Ba-substituted m-phase ZrO<sub>2</sub> (P21/c) with a Ba cation fraction of 3.12% and a compensating O-vacancy fraction of 1.56%, clamped to the polar phase's (001) plane at -2% biaxial strain, in its own lowest orientation, one quasi-random Zr31BaO63 cell / r²SCAN+rVV10 (remark: not checked against measurements) / min(a<sub>pc</sub>, b<sub>pc</sub>, c<sub>pc</sub>) 4.961 Å / length of the middle pseudocubic axis 5.186 Å / largest pseudocubic lattice parameter 5.365 Å
Al(111)/w-Al<sub>0.67</sub>Sc<sub>0.33</sub>N(0001)/Al(111) capacitor in short circuit, 8 cation planes thick, ordered alloy with zigzag chains of the rarer cation, fcc Al strained to fit the film, abrupt single-domain model, with 1/3 N removed and 1/3 O added for each outermost cation at its top interface, polarized away from the top interface / PBEsol on r²SCAN+rVV10 geometries (remark: not checked against measurements; an electrode reconstructed in the reference capacitor) / n-type Schottky barrier shift at the top interface with respect to the stoichiometric case -0.12 eV